First-principles data

| Formula | Space group | Case | Functional | Result |
|---|---|---|---|---|
| Ga2 Si1 Te1 | #156 | +2% isotropic strain within the (0001) plane | PET-OMat-S+D3(BJ) (machine-learned potential) | lowest zone-center optical phonon frequency (negative if imaginary) 45.10 1/cm |
| tungsten disulfide | - | two-dimensional structure, isotropic in-plane strain of +2% | rSCAN | lowest zone-center optical phonon frequency (negative if imaginary) 289.2 1/cm |
| SnSiO4 | Cmmm | -1.6% biaxial strain in the (100) plane | DFT (LDA) | lowest zone-center optical phonon frequency (negative if imaginary) 123.7 1/cm; orientationally averaged electronic relative permittivity εr,∞ 3.954 |
| In2 N1 P1 | #115 | - | PET-OMAD-S (machine-learned potential) | lowest zone-center optical phonon frequency (negative if imaginary) 90.00 1/cm |